Calculated properties

formula & case & method & remark & result \\
\hline
amorphous SiOCN with 11% H (modelled as Si40O40N18C10H14) & reaction Si-C + HBr → Si-Br + H-C of one molecule with one Si-C bond, at one 2.03 Å bond picked for a low transition state, with the attacked Si bonded to 1 O, 1 N and 2 C, and the leaving C to 4 Si at angles of 99°, 115° and 116° to the bond & r²SCAN+rVV10 & barely checked against measurements; the glass is a bond-switching model; probably about 0.2 eV too low, to judge by coupled cluster on molecules; the highest of 2 saddles & transition-state energy (relative to the free gas and the empty glass) 0.74 eV; activation barrier (from the molecule's lowest state beside the bond) 1.28 eV \\
β-Si3N4(0001) with 6.0 NH2 and 6.0 NH per nm² & reaction N-H* + Co(iPr-amd)2 → N-Co(iPr-amd)* + HiPr-amd (first ligand exchange; iPr-amd = N,N'-diisopropylacetamidinato), 1.50 nm² cell & r²SCAN+rVV10 & this method missed its lab check on barriers; a higher saddle may lie on the way; a structure isn't fully relaxed & transition-state energy (relative to the separated reactants) -0.45 eV \\
amorphous SiO2 of ordinary density, built by bond switching & reaction Si-O + HCl → Si-Cl + H-O of one molecule with one Si-O bond, at one 1.63 Å bond picked for a low product, with the attacked Si bonded to 4 O, and the leaving O to 2 Si at an angle of 130° to the bond & r²SCAN+rVV10 & barely checked against measurements; the glass is a bond-switching model; probably about 0.2 eV too low, to judge by coupled cluster on molecules & transition-state energy (relative to the free gas and the empty glass) 0.77 eV; activation barrier (from the molecule's lowest state beside the bond) 1.10 eV \\